First-principles data

orthorhombic MgThSe$_3$ [Cmcm, No. 63] by r²SCAN shifted to the HSE06 gap → zero-frequency electronic refractive index 2.77, ε$_∞$ 7.65, n(589 nm) 3.04, long-wavelength birefringence 0.141, optical birefringence at 589 nm 0.187, photon energy hν at the 1 per micron onset of direct absorption 2.58 eV
monoclinic TlCoCrCl$_6$ [C2, No. 5] by r²SCAN+U+rVV10 shifted to the HSE06 gap → zero-frequency electronic refractive index 1.92, ε$_∞$ 3.68, n(589 nm) 1.98, long-wavelength birefringence 0.016, optical birefringence at 589 nm 0.019, reciprocal dispersive power 18
CsNiAsO4 [R-3] by r²SCAN+U shifted to the HSE06 gap → zero-frequency electronic refractive index 1.74, ε$_∞$ 3.04, n(589 nm) 1.77, long-wavelength birefringence 0.021, optical birefringence at 589 nm 0.023, reciprocal dispersive power 42
LiTlGa2Cl8 [R-3] by r²SCAN+rVV10 shifted to the HSE06 gap → zero-frequency electronic refractive index 1.81, ε$_∞$ 3.27, n(589 nm) 1.84, long-wavelength birefringence 0.015, optical birefringence at 589 nm 0.017, reciprocal dispersive power 38
monoclinic CaSnS$_2$ [P2$_1$/m, No. 11] by r²SCAN+rVV10 shifted to the HSE06 gap → zero-frequency electronic refractive index 3.09, ε$_∞$ 9.52, n(589 nm) 3.63, long-wavelength birefringence 0.475, optical birefringence at 589 nm 0.929, photon energy hν at the 1 per micron onset of direct absorption 0.92 eV
monoclinic Rb$_2$ThO$_3$ [C2/m, No. 12] by r²SCAN shifted to the HSE06 gap → zero-frequency electronic refractive index 1.80, ε$_∞$ 3.24, n(589 nm) 1.83, long-wavelength birefringence 0.044, optical birefringence at 589 nm 0.047, reciprocal dispersive power 40
ZnIn2GeO6 [R3] by r²SCAN shifted to the HSE06 gap → zero-frequency electronic refractive index 1.98, ε$_∞$ 3.92, n(589 nm) 2.02, long-wavelength birefringence 0.044, optical birefringence at 589 nm 0.045, reciprocal dispersive power 30
tetragonal Li$_6$FeO$_4$ [P4$_2$/nmc, No. 137] by r²SCAN+U shifted to the HSE06 gap → zero-frequency electronic refractive index 1.74, ε$_∞$ 3.01, n(589 nm) 1.77, long-wavelength birefringence 0.016, optical birefringence at 589 nm 0.025, reciprocal dispersive power 29
monoclinic Cu$_2$HfS$_3$ [P2$_1$/m, No. 11] by r²SCAN+rVV10 shifted to the HSE06 gap → zero-frequency electronic refractive index 2.80, ε$_∞$ 7.85, n(589 nm) 3.16, long-wavelength birefringence 0.464, optical birefringence at 589 nm 0.647, photon energy hν at the 1 per micron onset of direct absorption 1.54 eV
C7H9NO6S [P-1] by r²SCAN+rVV10 shifted to the HSE06 gap → zero-frequency electronic refractive index 1.71, ε$_∞$ 2.93, n(589 nm) 1.75, long-wavelength birefringence 0.309, optical birefringence at 589 nm 0.350, reciprocal dispersive power 26
La3BiO4Se3 [Amm2] by r²SCAN shifted to the HSE06 gap + spin-orbit coupling → zero-frequency electronic refractive index 2.74, ε$_∞$ 7.52, n(589 nm) 3.28, long-wavelength birefringence 0.857, optical birefringence at 589 nm 1.752, photon energy hν at the 1 per micron onset of direct absorption 2.27 eV
rhombohedral Li$_3$NdSe$_3$ [R-3, No. 148] by r²SCAN shifted to the HSE06 gap → zero-frequency electronic refractive index 2.25, ε$_∞$ 5.07, n(589 nm) 2.39, long-wavelength birefringence 0.034, optical birefringence at 589 nm 0.046, reciprocal dispersive power 12